Calculated properties

compound, symmetry, system, method, remark, result
Al8Ir2RhTi, P4/mmm, -, PET-OMat-S (machine-learned potential), -, formation energy per atom -0.5 eV per atom
GeMoPt, P21/m, -, PET-OMat-S (machine-learned potential), -, volume per atom 16 Å^3/atom
YFe2Ga2C, P4/mmm, "+3% biaxial strain in the (001) plane, other dimensions held", PBEsol, -, DOS near E_F (about ±0.2 eV) 0.775 states/eV per atom; total energy per atom referenced to zero strain 32.47 meV atom⁻¹; direction-averaged in-plane stress σ_ip (positive for tension) 12.02 GPa
Au5Ni, Cmmm, -, HSE06, without LO-TO splitting, highest optical phonon frequency at Γ 159 1/cm
AuCu2Mg, I4/mmm, -, HISS+SOC, -, DOS near E_F (about ±0.2 eV) 0.228 states/eV per atom; average v_F 13.93 10⁵ m/s
Mn2TaTi4V3, Amm2, -, r2SCAN+SOC, -, calculated energy band gap 0.0 eV
Ag3GaO8P2, C2/m, -, r2SCAN, -, calculated energy band gap 2.0 eV
Cr3MoW2, Amm2, -, r2SCAN, -, formation energy per atom 0.2 eV per atom
HfIn4O8, C2/m, -, LDA, -, electron band mass 0.26 m_e
Mg2ZrIn, P4/mmm, -, SOGGA11, -, volume per atom 23 Å^3/atom
YNaSTe, R3m, -, PET-MAD-S 1.6 (machine-learned potential), -, formation energy per atom -1.8 eV per atom
Ba3Se2Sr3Te4, C2, -, r2SCAN, -, "hole effective mass (harmonic mean over directions) 0.441 m_e; highest zone-center phonon frequency of the computed cell 141.2 1/cm; energy of mixing ΔE_mix (reference states: Sr3SeTe2 and Ba3SeTe2, both in space group Immm) 13.79 meV atom⁻¹"
AuO2Rb5Te, P4/mmm, -, PBEsol, -, minimum optical phonon frequency ω_min at the Γ point (imaginary modes negative) 44.11 1/cm; average high-frequency dielectric constant 3.485; isotropically averaged refractive index n(λ → ∞) 1.867
CaCu4P2, R-3m, -, AM05, -, formation energy per atom -0.4 eV per atom
CaGaH5, F-43m, -, r2SCAN, -, minimum optical phonon frequency ω_min at the Γ point (imaginary modes negative) -107.0 1/cm
ordered Rb0.5Na0.5AgSe, P-3m1, -, PBEsol, -, polycrystalline shear modulus in the Voigt-Reuss-Hill approximation 15.88 GPa; VRH Young's modulus 41.13 GPa; c11 88.13 GPa; c12 44.17 GPa; c13 20.70 GPa; c33 26.10 GPa